According to r²SCAN, near-interfacial V_O defect with one S atom added, a-HfO₂ on a-InGaZn₄O₇ (0.6 Å deep in a-InGaZn₄O₇, measured from interface 1) (remark: one site in one model; a metastable level in HSE06; the glass itself may hold the carrier; the same calculation in HSE06 missed its lab check) has a (+1/0) charge transition level above the VBM of amorphous InGaZn₄O₇ of 0.22 eV.